platinum sulfide (PtS) [#131] by DFT-PBEsol -> lattice constant a 3.474 Å, cell parameter along the c axis 6.068 Å, density ρ 10.30 g/cm3, mean distance to the closest neighbouring atom 2.306 Å, minimum interatomic distance 2.306 Å; vs experiment: a = 3.48, c = 6.11 Å (tetragonal, X-ray diffraction), density 10.04 g/cm³ (cooperite, tetragonal)
3R-MoSSe [R3m], sheet, 5 layers by PET-OMat-S+D3(BJ) (machine-learned potential) -> cleaving energy 0.58 J/m2
hafnium tin sulfide (Hf3SnS8) [#164], Va(Hf)^0 defect (site 1 of 2), 36 atoms per supercell by PBE+D3(BJ) -> mean radial displacement of the defect's first coordination shell (positive outward) -0.257 Å, maximum host-atom displacement 0.971 Å
C2 Si1 Ta1 [#156], In(Ta) defect (site 2 of 4), 25% In doping by DFT-r2SCAN -> lattice constant a 3.237 Å, cell parameter along the c axis 22.06 Å, average nearest-neighbor distance at the 4-coordinate dopant site 2.155 Å, volume change per atom 2.132 %
Pd-Au-Sn compound PdAuSn8 [#21] by DFT-PBE -> atomic volume 25.6 A^3/atom
C2 N3 Ti5 [#12], O(C) defect, on 1 of 6 sublattice sites by DFT-PBEsol (remark: doubtful: it includes the strain energy of another functional's geometry) -> substitution energy -3.77 eV
lanthanum yttrium oxide (La3YO6) [#6], F(O) defect (site 1 of 6), 16.7% F doping by DFT (LDA) (remark: doubtful: the moment doesn't fit the electron count, so bands are partly filled on this k-mesh) -> total spin magnetic moment of the cell 0.804 Bohr magnetons, largest local spin magnetic moment μ_spin 0.130 Bohr magnetons
Ba-Tl compound BaTl2 [#194], (11-20) slab, 7.9 Å thick layer by DFT-PBEsol -> γ_surf 0.62 J/m2
ordered ZnS0.8Se0.2 [#160] by PET-MAD-S 1.6 (machine-learned potential) -> atomic volume 20.2 A^3/atom
As1 Li2 P1 Zn2 [#160], Va(As)^0 defect, +1.2% equibiaxial strain in (0001) ∥ cubic {111}, supercell size: 24 atoms by DFT-PBE -> mean radial displacement of the defect's first coordination shell (positive outward) -0.127 Å, maximum host-atom displacement 0.409 Å
fluorite-type TiH2, (110) slab, 4.6 Å thick layer by DFT-r2SCAN -> workfunction 3.25 eV
cadmium chloride (CdCl2) [#166], 2D form, 5-layer by HSE06@PBE -> E_vac − E_CBM 4.06 eV
magnesium cadmium zinc oxide (MgCdZn2O4) [#6] by DFT-PBEsol -> calculated largest energy gap near the Fermi level 0.675 eV, calculated highest occupied to lowest unoccupied eigenvalue gap 0.675 eV
magnesium lead sulfide (MgPbS2) [#59] by DFT-r2SCAN -> atomic volume 22.3 A^3/atom
C1 N3 Ti8 [#21] by DFT-PBEsol -> calculated E_gap 0.00 eV
ordered Ba0.5Sr0.5F2 [#166], (11-20) slab, 8.6 Å thick layer by DFT-PBEsol (remark: doubtful: it includes the strain energy of another functional's geometry) -> γ_surf 0.45 J/m2